| Formula | Symmetry | Theory | n(S 3p) per atom summed over filled states | Sulfur 3p band centre (filled states only, valence band top at zero) [eV] |
|---|---|---|---|---|
| Ba4PHS2 | Imma, #74 | r²SCAN+rVV10 | 5.5 | -2.50 |